DFT (r2SCAN) run on monoclinic La4IrIn [C2/c, No. 15] finished: bare plasma frequency ω_pl = 1.90 eV, rms band velocity at the Fermi level = 2.46 ×10⁵ m/s, ρλ = 36.2 ×10⁻¹⁶ Ω m², lowest Drude plasma frequency = 1.70 eV, maximum Drude plasma frequency = 2.14 eV, ρλ along the most favorable axis = 28.5 ×10⁻¹⁶ Ω m²
DFT (r2SCAN) run on Cs2Li2RhO4 [Immm] finished: Li–O nearest-neighbor distance = 1.79 angstrom, Rh–O nearest-neighbor distance = 1.99 angstrom, Cs–O nearest-neighbor distance = 3.12 angstrom
DFT (r2SCAN) run on monoclinic Y2Ga2Al [C2/m, No. 12] finished: magnetization M = 0.14 μB/atom
DFT (r2SCAN) run on tetragonal Ti4CuAu [P4/mmm, No. 123] finished: computed bandgap = 0.00 eV
r2SCAN+rVV10 run on triclinic C12H7CuF5N [P-1, No. 2] finished: b-axis hole mass m_h,b = 0.86 m_e
r2SCAN + SOC run on SrTi4N6 [Cmcm] finished: valence-band spin splitting Δ_v = 0.00 meV, valence-band spin-splitting strength α_v = 0.00 eV Å, conduction band spin-splitting energy = 0.00 meV, spin-splitting strength α in the conduction band = 0.00 eV Å
DFT (r2SCAN) run on K2LaAcO4 [P2/m] finished: elastic shear modulus = 35.5 GPa, Young's modulus of elasticity = 90.4 GPa, Poisson ratio = 0.27, mass density = 5.44 g cm⁻³, bulk modulus (K) = 62.3 GPa, universal anisotropy index A^U = 0.89
r2SCAN+rVV10 run on orthorhombic K2UOSe3 [Immm, No. 71] finished: ⟨V_Bader⟩(K) = 21.8 Å³, ⟨V_Bader⟩(U) = 17.3 Å³, ⟨V_Bader⟩(O) = 15.2 Å³, ⟨V_Bader⟩(Se) = 39.3 Å³
r2SCAN+rVV10 shifted to the HSE06 gap run on monoclinic C10H18O6 [P21/c, No. 14] finished: n_∞ = 1.61, optical permittivity ε_opt = 2.59, n(589 nm) = 1.62, long-wavelength Δn = 0.023, birefringence at a wavelength of 589 nm = 0.024, Abbe number V_d = 78
DFT (r2SCAN) run on orthorhombic CaYMg6 [Amm2, No. 38] finished: ρλ product along the least favorable axis = 15.8 ×10⁻¹⁶ Ω m²
DFT (r2SCAN) run on tetragonal Ta2Pd9Ag [P4/mmm, No. 123] finished: Im ε_inter at ħω = 3 eV = 23, Im ε_inter at ħω = 5 eV = 6.9
DFT (r2SCAN) run on tetragonal Mn3Zn [P4/mmm, No. 123] finished: bare plasma frequency ω_pl = 4.80 eV, rms band velocity at the Fermi level = 4.85 ×10⁵ m/s, ρλ = 10.8 ×10⁻¹⁶ Ω m², lowest Drude plasma frequency = 4.10 eV, maximum Drude plasma frequency = 5.12 eV, ρλ along the most favorable axis = 9.64 ×10⁻¹⁶ Ω m²
DFT (r2SCAN) run on hexagonal Ti6GaP2 [P-62m, No. 189] finished: volume = 15.3 Å³/atom
r2SCAN+rVV10 run on rhombohedral RbYIn2Cl6 [R3, No. 146] finished: Y–Cl nearest-neighbor distance = 2.61 angstrom, In–Cl nearest-neighbor distance = 3.00 angstrom, Rb–Cl nearest-neighbor distance = 3.13 angstrom
DFT (r2SCAN) run on orthorhombic NdPdGe2 [Cmcm, No. 63] finished: colour parameter L* = 77, redness (a*) = 0.00, color parameter b* = 2, metric chroma C*_ab = 2
DFT (r2SCAN) run on orthorhombic Hf3TiPt2N [Immm, No. 71] finished: density of states at the Fermi level = 0.39 per eV per atom
r2SCAN+rVV10 run on monoclinic Rb2Sc2US6 [C2/m, No. 12] finished: absolute value of eQV_zz/h at the scandium nucleus = 2.80 MHz, position of the highest-frequency peak in the scandium NQR spectrum = 0.597 MHz
DFT (r2SCAN) run on hexagonal Ti5MoGa3 [P63/mcm, No. 193] finished: bare plasma frequency ω_pl = 1.79 eV, rms band velocity at the Fermi level = 1.78 ×10⁵ m/s, ρλ = 30.4 ×10⁻¹⁶ Ω m², lowest Drude plasma frequency = 1.66 eV, maximum Drude plasma frequency = 2.03 eV, ρλ along the most favorable axis = 23.7 ×10⁻¹⁶ Ω m²
DFT (r2SCAN) run on hexagonal ZrTi5Sn3 [P63/mcm, No. 193] finished: size of the spin moment per zirconium atom with spin-orbit interaction included = 0.18 Bohr magnetons
DFT (r2SCAN) run on orthorhombic Zr9V4S [Cmcm, No. 63] finished: ⟨V_Bader⟩(Zr) = 20.6 Å³, ⟨V_Bader⟩(V) = 17.9 Å³, ⟨V_Bader⟩(S) = 21.6 Å³
r2SCAN+U run on BaV6O11 [Cmcm] finished: C44 = 97.9 GPa, C55 = 86.4 GPa, C66 = 52.5 GPa
DFT (r2SCAN) run on tetragonal La2PtGa8 [P4/mmm, No. 123] finished: Pt–Ga nearest-neighbor distance = 2.60 angstrom, d_NN(Ga–Ga) = 2.72 angstrom, La–Ga nearest-neighbor distance = 3.09 angstrom
DFT (r2SCAN) run on Ho3AuO6 [P-1] finished: electron effective mass = 2.10 m_e
DFT (r2SCAN) run on tetragonal Ba2Cu2Cm2Ti2O11 [P4/mmm, No. 123] finished: energy separation to the next valence band of the same spin = 0.10 eV